Calculated properties

compound  symmetry  case  method  remark  result
low-density amorphous InGaZnO4 (5.24 g/cm³)  -  O atom (bonded to 2 In and 1 Zn; 3.15 Å from the defect) at an O vacancy (charge 0; the missing O was bonded to 1 In and 2 Zn; nearest metals Zn at 1.6 Å, In at 1.8 Å, Zn at 2.1 Å, Zn at 3.8 Å and In at 4.0 Å)  LAK on r2SCAN geometries  such values missed their lab check; a learned potential made the glass  nuclear quadrupole coupling constant C_Q of ¹⁷O 6.20 MHz
CH3NC(CH3)NCH/Cu(111) adsorption system  -  -  rev-vdW-DF2  -  closest C(ads)–Cu(surf) contact 1.94 Å; closest N(ads)–Cu(surf) contact 2.02 Å; d_max(C-N) within the adsorbate 1.46 Å; carbon–carbon bond length in the adsorbate 1.50 Å
gas-phase reaction ZnMe(tBu) → ZnHMe + Me2C=CH2  -  -  ωB97M(2)//PBE0-D3(BJ)  not checked against measurements  enthalpy of activation, ΔH‡, at T = 298 K for one step 198.4 kJ mol⁻¹
monoclinic HfO2  P21/c  Mg on Hf's site next to interstitial H, charge -1, atom: Mg with 7 O at 2.07 to 2.50 Å and 1 H at 2.09 Å, part of the defect  r2SCAN ΔSCF  such values missed their lab check, which had only other elements; the frozen core may make Mg's shifts 10 to 20% too large  Mg 2p XPS chemical shift vs. Mg on the Hf site (q = -2) 0.40 eV; Mg 2p initial-state CLS vs. Mg_Hf (q = -2) 0.43 eV; final-state component of the Mg 2p CLS (vs. Mg_Hf with q = -2) -0.03 eV
SiH2Cl2 adsorbed on bare Rh(111)  -  coverage 1.01 per nm², reacted: split into SiCl2 (on Rh) and 2 × H (on Rh), 2 Si-H bonds opened  r2SCAN+rVV10  -  shortest bond length between an Si atom of the adsorbate and an Rh atom of the surface 2.26 Å; shortest bond length between an Cl atom of the adsorbate and an Rh atom of the surface 2.52 Å; shortest bond length between an H atom of the adsorbate and an Rh atom of the surface 1.78 Å
low-cristobalite SiO2(101) (single-silanol coverage: 4.9 nm⁻²)  -  band of the O-H stretch of hydrogen-bonded OH bonded to Hf and Si (one mode per cell) at the reacting site before the step O-HfCl3* + H2O → O-HfCl2(OH)* + HCl (earlier: HfCl4 binds at O-H and loses Cl as HCl), lateral cell size 1.6 nm²  rev-vdW-DF2  such values missed their lab check in r2SCAN+rVV10  harmonic frequency 3392 cm⁻¹
amorphous oxide with a metal composition of In:Ga:Zn = 3:1:1  -  O atom (neighbours Zn at 1.99 Å (which has 4 O), In at 2.07 Å (5 O), In at 2.09 Å (5 O)), quenched, defect-free, sample ID 2, 1 eV broadening applied, energy calibrant: measured ZnO peak  r2SCAN with a full core hole  not checked against measurements; a learned potential made the glass  absolute height of the 1st of 3 peaks in the oxygen K-edge absorption spectrum 0.82 Mb; absolute height of the 2nd of 3 peaks in the oxygen K-edge absorption spectrum 0.76 Mb; O K-edge XANES peak cross-section (peak 3 of 3) 0.60 Mb
Si(100)-(2×1), with one NH2 and one H on each dimer, and every NH2 on the same side of the row  -  Cl atom (bonded to Hf; one of 4 alike) of intact adsorbed HfCl4, coverage 0.85 per nm²  PBEsol ΔSCF on r2SCAN+rVV10 geometries  not checked against measurements  Cl 2p3/2 core-level shift (CLS) from the line of Cl bound to Hf in gas-phase HfCl4 -3.41 eV
gas-phase dissociation B(SiMe3)Cl2 → B(SiMe3)Cl + Cl  -  -  ωB97M-V//ωB97X-D3(BJ)  not checked against measurements  energy required to break the bond at T = 0 K 5.17 eV
isolated neutral N–Ag diatomic system  -  collision treated classically, repulsive wall only, lowest state found, as a function of relative translational energy  scalar-relativistic LDA  not checked against measurements  momentum-transfer cross section at 100 eV 2.56 Å²; momentum-transfer cross section at 300 eV 1.54 Å²; momentum-transfer cross section at 1000 eV 0.782 Å²; momentum-transfer cross section at 3000 eV 0.350 Å²
amorphous In-Zn-O with In:Zn = 1:3  -  O atom (bonded to 1 In and 3 Zn; 3.42 Å from the defect) at an O vacancy (charge 0; the missing O was bonded to 1 In and 3 Zn; nearest metals Zn at 1.8 Å, Zn at 1.8 Å, Zn at 1.8 Å, In at 2.2 Å and Zn at 3.1 Å)  LAK on r2SCAN geometries  such values missed their lab check; a learned potential made the glass; includes a lasting rearrangement of the glass  nuclear quadrupole coupling constant C_Q of ¹⁷O 3.55 MHz
Co  P63/mmc  open step along [1-100] on the (0001) surface, unreconstructed, one layer high, from the vicinal (1 1 -2 10) surface with terraces 6.1 Å wide, mean of two alternating steps, mean over the Co atoms with 6 neighbours within 2.92 Å  DFT-PBEsol  -  outward displacement from the bulk position normal to the vicinal surface -0.14 Å; mean bond strain with respect to the bulk crystal -2.8 %; mean energy of the filled d states (EF set to zero) -2.04 eV; atomic magnetic moment 1.88 Bohr magnetons